DFT results

optB88-vdW run on ordered Sn0.75Si0.25O2 (#148), -1% biaxial strain in the (0001) plane finished: computed smallest direct gap = 0.817 eV
revPBE run on BeZnSe2 (P3m1) (remark: doubtful; without LO-TO splitting) finished: highest-frequency Γ mode without LO–TO splitting = 686 cm⁻¹
rev-vdW-DF2 run on B2NP (#187) finished: computed smallest direct gap = 0.491 eV
r2SCAN meta-GGA run on manganese disulfide (MnS2) (#58), +4.5% biaxial strain in the (001) plane finished: magnetic moment per atom = 0.00 Bohr magnetons per atom
DFT (PBE) run on germanium monoxide (GeO) (#36) finished: computed band-gap energy = 1.80 eV
DFT (PBE) run on ordered Nb0.75Ta0.25Si2 (#21) finished: computed band-gap energy = 0.00 eV
r2SCAN meta-GGA run on Au2Bi2PNCl2 (R3m), at 3 GPa finished: computed band-gap energy = 0.00 eV
PBE+D3(BJ) run on antimony(III) telluride (Sb2Te3) (#166) finished: lowest zone-center optical phonon frequency (negative if imaginary) = 52.01 cm⁻¹
DFT (PBEsol) run on BeBi3PS4 (P-43m) finished: computed band-gap energy = 0.48 eV
r²SCAN+D3(BJ) run on TaSnSe4 (#10), on the lattice of TaPtSe4 finished: mean density of states in a window of roughly ±0.2 eV centred on EF = 0.382 states/eV per atom
rev-vdW-DF2 run on CrSSe (#156), +1% biaxial strain in the (0001) plane, other dimensions held finished: magnetic moment per atom = 0.72 Bohr magnetons per atom
rev-vdW-DF2 run on SnSSe (#156), P3m1 order with 20% unlike pairs finished: ΔHf = -0.42 eV/atom
PBE+D3(BJ) run on BeIBr (#46) finished: computed band-gap energy = 4.46 eV
PET-MAD-S 1.6 (machine-learned potential) run on ordered W0.5Mo0.5O3 (#123) finished: single-crystal elastic constant C44 = 63.24 GPa
HSE06 hybrid DFT run on wurtzite magnesium telluride, +1% biaxial strain in the (0001) plane finished: computed smallest direct gap = 3.016 eV; vs observed: unstrained MgTe (β, wurtzite, P63mc): band gap 3.49 eV (direct)
DFT (PBEsol) run on Ta3WMo3 (R3m), -2.25% biaxial strain in the (0001) plane finished: a-axis lattice constant = 4.400 Å, unit-cell edge length c = 19.99 Å, density = 15.08 g/cm³, avg. NN distance rNN = 2.694 Å, shortest Mo nearest-neighbour distance = 2.684 Å, largest Mo–ligand distance in the first coordination shell = 2.842 Å
PET-OMat-S (machine-learned potential) run on NbCoSi2 (P4/mmm) (remark: without LO-TO splitting) finished: highest-frequency Γ mode without LO–TO splitting = 390 cm⁻¹
rev-vdW-DF2 run on CdCl2-type nickel(II) chloride (#166), +2% biaxial strain in the (0001) plane, other dimensions held finished: magnetic moment per atom = 0.67 Bohr magnetons per atom
DFT (PBEsol) run on TiWN2 (#166), at 16 GPa finished: computed band-gap energy = 0.00 eV
DFT (PBE) run on Pt3Au5 (#99), on the lattice of Ni3Au5 finished: mean density of states in a window of roughly ±0.2 eV centred on EF = 0.638 states/eV per atom
DFT (PBE) run on Li2NiCo3O8 (#160), at 4.5 GPa finished: a-axis lattice constant = 5.626 Å, unit-cell edge length c = 13.89 Å, density = 4.937 g/cm³, avg. NN distance rNN = 1.863 Å, shortest Li nearest-neighbour distance = 1.886 Å, largest Li–ligand distance in the first coordination shell = 2.003 Å
r2SCAN meta-GGA run on TlRbSn2I6 (#123) (remark: doubtful: it includes the strain energy of another functional's geometry) finished: ΔHf = -0.88 eV/atom
revPBE run on KZnLaH6 (P3m1) finished: computed band-gap energy = 1.74 eV
DFT (PBEsol) run on NbTi5C2N2 (#5), -1% biaxial strain in the (001) plane finished: cell volume per atom = 11.3 A^3/atom
DFT (PBE) run on CoAgGa (#156), spins alternating (10-11) planes finished: cell volume per atom = 14.8 A^3/atom
SevenNet-0 (machine-learned potential) run on ordered In0.5Al0.5P (#115), -0.5% uniaxial strain along [001] finished: cell volume per atom = 23.4 A^3/atom
DFT (PBEsol) run on ordered In0.4Ga0.6Sb (#44), -3.6% uniaxial strain along [100] finished: strain energy = 9.272 meV/atom, σ (uniaxial, tension positive) = -2.611 GPa
SCAN run on Pb4C3Ge (R3m) finished: computed band-gap energy = 0.00 eV
DFT (PBE) run on Ge2SbAuTe5 (#156), +2% biaxial strain in the (0001) plane finished: a-axis lattice constant = 4.336 Å, unit-cell edge length c = 15.66 Å, density = 7.175 g/cm³, avg. NN distance rNN = 2.965 Å, shortest Au nearest-neighbour distance = 2.839 Å, largest Au–ligand distance in the first coordination shell = 2.991 Å
DFT (PBE) run on HfNbVTiO8 (#47) (remark: doubtful: it includes the strain energy of another functional's geometry) finished: ΔHf = -2.86 eV/atom
PET-OMat-S (machine-learned potential) run on ordered ZnS0.6Te0.4 (#119) finished: lowest zone-center optical phonon frequency (negative if imaginary) = 44.52 cm⁻¹
vdW-DF-C09 run on LaTiO2S (#123) (remark: doubtful: it includes the strain energy of another functional's geometry) finished: ΔHf = -2.86 eV/atom